crystal; space group; theory; result
Ni4Rh3Ir2; C2/m, no. 12; DFT-r2SCAN; "states at the Fermi level per eV per atom of its element (Ni 3d) 1.02; states at the Fermi level per eV per atom of its element (Rh 4d) 1.10; states at the Fermi level per eV per atom of its element (Ir 5d) 1.08"
Rb3Pb2CeSe6; C2/m, no. 12; r2SCAN+rVV10; formation energy -1.25 eV/atom
Sm2Fe17H3; R-3m; DFT-r2SCAN; "field gradient Vzz (H) 0.44 ×10²¹ V/m²; field gradient's asymmetry (H) 0.37; quadrupole coupling size (H) 0.031 MHz; highest NQR line (H) 0.026 MHz"
Na5UO5; C2/m; r2SCAN+U shifted to the HSE06 gap; "onset of direct absorption at 1 per μm 4.30 eV; theoretical onset above band gap 1.39 eV; onset of direct absorption at 10 per μm 5.42 eV; direct absorption at 589 nm 0.00 per μm; efficiency of an ideal solar cell 0.5 μm thick by direct absorption 0.4 %"